Simulation summary

Q: What does hybrid DFT (HSE06) give for S on N's site next to Ti on Al's site in wurtzite AlN in P63mc (charge 0, spin 1, about C3v symmetry, nucleus: S with 3 Al at 2.20 Å and 1 Ti at 2.35 Å, part of the defect, 2.35 Å from the atom with the most spin)?
A: The ³³S quadrupolar coupling constant CQ is 3.14 MHz, the nuclear quadrupole coupling asymmetry η is 0.00, the site spin magnetisation (Voronoi-cell integration) is 0.073 electrons, the atomic s spin population ρs (PAW sphere) is -0.004 electrons, the p contribution to the site's PAW-sphere spin magnetisation is -0.015 electrons and the atomic d spin population ρd (PAW sphere) is 0.026 electrons.

Q: What does TASK give for the C_Si defect near the polar-face SiO2/4H-SiC interface (2.3 Å into the amorphous SiO2 from interface 2, the C face, (000-1), of 4H-SiC against SiO2, at a site bonded to 4 O) (remark: one site in one model; shallow levels aren't counted; includes a wider rearrangement of the stack; involves a charge that breaks a bond of the interface's own)?
A: The favoured charge state with the Fermi energy at the 4H-SiC VBM is 1 e and the equilibrium charge state at EF = EC in 4H-SiC is -2 e.

Task: estimate the LAK on r2SCAN geometries result for an In atom (bonded to 6 O; 3.88 Å from the defect) at interstitial H (charge -1; as a hydroxyl; nearest metals Ga at 2.3 Å, In at 2.4 Å, In at 2.5 Å, In at 2.7 Å and In at 2.8 Å) in amorphous In-Ga oxide (In:Ga = 2:1) (remark: such values missed their lab check, which had only other elements; a learned potential made the glass; it may ionize in a larger cell; metals trap two of the electrons, and in HSE06 such forms are almost never as stable as charge +1; the sign means little, as η is near 1).
Answer: ¹¹⁵In quadrupolar coupling constant C_Q 156 MHz

Task: estimate the HSE06 on r2SCAN geometries result for an H atom (of a hydroxyl; nearest O at 0.977 and 2.03 Å; its O has In at 2.11 Å (which has 5 O), In at 2.46 Å (6 O), In at 2.51 Å (5 O)) at interstitial H (charge -1; as a hydroxyl; nearest metals In at 2.6 Å, Ga at 2.8 Å, In at 2.9 Å, Ga at 3.0 Å and In at 3.1 Å) in amorphous multicomponent oxide with In, Ga and Zn cations in a mole ratio of 2:3:1 (remark: such values missed their lab check, which had only other elements; a learned potential made the glass; metals trap two of the electrons, and in HSE06 such forms are almost never as stable as charge +1; includes a lasting rearrangement of the glass).
Answer: C_Q(²H) 0.263 MHz and asymmetry parameter of the nuclear quadrupole interaction 0.06